First-principles data

Na$_{2}$Hf$_{2}$O$_{5}$ [C2/m]
functional: DFT-PBEsol
elastic Debye temperature: 262.1 K

ordered Hf$_{0.5}$Zr$_{0.5}$Zn [P4mm]
functional: DFT-PBEsol
elastic Debye temperature: 288.8 K

MgLaCuP$_{2}$ [P3m1]
functional: DFT-PBEsol
elastic Debye temperature: 374.4 K

CaMg$_{5}$P$_{4}$ [P-3m1]
functional: DFT (r2SCAN)
elastic Debye temperature: 480.8 K

TaIr [Pnma]
functional: PET-OMat-S (machine-learned potential)
elastic Debye temperature: 302.7 K

Ga$_{3}$AlNP$_{3}$ [Pmm2]
functional: PET-MAD-S 1.6 (machine-learned potential)
elastic Debye temperature: 495.1 K

La$_{2}$SrSnO$_{6}$ [R-3]
functional: DFT-PBEsol
elastic Debye temperature: 369.3 K

NaAuSnSe$_{2}$ [P2/c]
functional: DFT-PBEsol
elastic Debye temperature: 148.3 K

TaTiWMo [F-43m]
functional: DFT-PBEsol
elastic Debye temperature: 282.8 K

Ca$_{5}$As$_{8}$ [C2/m]
functional: PET-OMAD-S+D3(BJ) (machine-learned potential)
elastic Debye temperature: 329.2 K

Lu4Cu4O4SSe3 [P4mm]
functional: DFT-PBEsol
elastic Debye temperature: 289.2 K

Sr$_{2}$AuSb [P4/mmm]
functional: PET-OMat-S (machine-learned potential)
elastic Debye temperature: 183.5 K

ordered LiIn$_{0.5}$Al$_{0.5}$S$_{2}$ [I-4]
functional: DFT-PBEsol
elastic Debye temperature: 310.7 K

Ta$_{2}$Ti [I4/mmm]
functional: DFT-PBEsol
elastic Debye temperature: 232.0 K

Au$_{2}$AgPd$_{3}$In$_{2}$ [C222]
functional: DFT (r2SCAN)
elastic Debye temperature: 199.7 K

La$_{2}$AsS [P4/mmm]
functional: DFT-PBEsol
elastic Debye temperature: 302.3 K

Cu$_{2}$Te$_{2}$Se [R-3m]
functional: hybrid DFT (HSE06)
elastic Debye temperature: 140.8 K

ordered InP$_{0.4}$As$_{0.4}$Sb$_{0.2}$ [I-4m2]
functional: DFT (r2SCAN)
elastic Debye temperature: 255.0 K

MnCoNiMg [F-43m]
functional: DFT-PBEsol
elastic Debye temperature: 484.9 K

MgY2Sc [P4/mmm]
functional: DFT-PBEsol
remark: doubtful: it relaxed to a cell whose proportions differ from the given one's by over 8%
elastic Debye temperature: 243.8 K

YTlPbI$_{6}$ [P312]
functional: DFT-PBEsol
elastic Debye temperature: 86.07 K

Sn$_{4}$O$_{2}$F$_{2}$IBr [Cmm2]
functional: SevenNet-l3i5+D3(BJ) (machine-learned potential)
elastic Debye temperature: 190.4 K

Hf2ZrRh [P4/mmm]
functional: SG4
elastic Debye temperature: 270.0 K

CaHfSi$_{2}$O$_{7}$ [C2]
functional: DFT-PBEsol
elastic Debye temperature: 530.0 K